Computed values

Formula & Symmetry & System & Theory & Remark & Result \\
\hline
InGa4As3Sb2 & #160 & Ge replacing Ga (Ge_Ga) (next to 3 As and 1 Sb), 1 out of 12 & HSE06 hybrid DFT & doubtful: it includes the strain energy of another functional's geometry & substitution energy 1.47 eV \\
molybdenum aluminum nitride (MoAlN2) & #156 & C replacing N (C_N) (next to 3 Al and 1 Mo), with 12.5% carbon & r2SCAN meta-GGA & - & lattice constant a 3.059 Å; lattice constant c 5.621 Å; mean distance from the doped site to its 4 nearest neighbours 1.938 Å; change in volume per atom 2.396 % \\
Co6AlAgCu6 intermetallic & #6 & - & DFT-LDA & doubtful: it includes the strain energy of another functional's geometry & energy of mixing from Co3AgCu3 and Co3AlCu3 in the R3m structure -33.98 meV/atom \\
potassium palladium hydride (K3PdH5) & #127 & Sr replacing K (Sr_K) (10-fold site), 1 out of 12 & DFT (PBEsol) & doubtful: the moment doesn't fit the electron count, so bands are partly filled on this k-mesh & net spin moment of the cell 0.549 μB; largest spin moment on one atom 0.023 μB \\
Li2O & P42/mnm & - & evGW0@PBEsol & - & calculated smallest direct gap 5.923 eV \\
Na2Ga2O2SSe & Pm & neutral S-on-Se antisite, 32-atom cell, from the pure elements & PET-OMAD-S (machine-learned potential) & - & formation energy -0.36 eV \\
K5PdO2I & #123 & Ca replacing K (Ca_K) (14-fold site), 1 out of 20 & DFT (PBEsol) & - & substitution energy -0.65 eV \\
VRh3 intermetallic & #194 & (0001) surface, d_slab = 8.5 Å & DFT-LDA & doubtful: it includes the strain energy of another functional's geometry & surface energy 2.95 J/m² \\